DFT results

Within r2SCAN meta-GGA, MgZn2Ga (Cmcm) is found to have a unscreened plasma energy of free electrons of 5.89 eV, a least unscreened plasma energy over polarisations of 4.84 eV, a lowest plasmon of 12.95 eV, a plasmonic quality −ε1/ε2 at 633 nm of 0.16, a sunlight absorbed by an opaque piece of 29 % and a daylight through a 10 nm film of 8 %.

Within r2SCAN meta-GGA, AgRh2Y3 (P4/mmm) is found to have a unscreened plasma energy of free electrons of 5.01 eV, a least unscreened plasma energy over polarisations of 4.71 eV, a lowest plasmon of 11.33 eV, a plasmonic quality −ε1/ε2 at 633 nm of 0.57, a sunlight absorbed by an opaque piece of 40 % and a daylight through a 10 nm film of 47 %.